r²SCAN run on amorphous indium zinc oxide with an atomic In:Zn ratio of 1:2, O atom (bonded to 1 In and 2 Zn; to 2 In and 2 Zn without the defect; 3.08 Å from the defect) at interstitial H (charge -1; as H on metal; nearest metals Zn at 1.5 Å, In at 2.2 Å, Zn at 2.5 Å, In at 2.6 Å and Zn at 2.8 Å) (remark: not checked against measurements; a learned potential made the glass; usually not the lowest form at this charge; includes a lasting rearrangement of the glass; without the cell's charged background, about 0.2 eV higher per unit of positive charge; with the core hole its sign may differ) finished: O 1s XPS binding energy shift (initial-state approximation) referenced to the mean of all O sites in the defect-free film = -0.13 eV, initial-state O 1s core-level shift (CLS) from the same atom's binding energy in the pristine structure = -0.02 eV